DFT results

Al2 Ga3 In1 N6 (P2), neutral Ga vacancy (V_Ga) (site 2 of 2), 24-atom simulation cell, with respect to the elemental phases; DFT-r2SCAN; defect formation energy 7.15 eV
Li4TeSeO8 (P2221); DFT-PBEsol; ΔEf -1.52 eV per atom
Al4 As3 In1 Sb2 (Imm2), (010) surface, 8.4 Å thick film; MS-B86bl (remark: doubtful: it includes the strain energy of another functional's geometry); surface energy per unit area 0.57 J/m^2
W6PdIr (Pm-3); DFT-r2SCAN; vt (polycrystal) 2.127 km s⁻¹; elastic-constant Debye temperature TD 285.8 K
Al4 Ru5 Ta1 (P-1); DFT-PBEsol; D(E) averaged from about 0.4 eV below to about 0.4 eV above EF 0.620 states/eV per atom
Cu3 Si1 Y2 (Pmm2), Al-for-Si substitution (Al_Si), site fraction 1/4; DFT-HSE06; substitutional energy 0.45 eV
Ag4Zn2Ga5 (C2/m), (110) surface, 8.7 Å film; DFT-PBEsol; D(E) averaged from about 0.2 eV below to about 0.2 eV above EF 0.304 states/eV per atom
Cu1 Hf1 Pd2 (P4/mmm), neutral Cu vacancy (V_Cu), calculated in a cell of 32 atoms; DFT-r2SCAN; D(E) averaged from about 0.4 eV below to about 0.4 eV above EF 0.310 states/eV per atom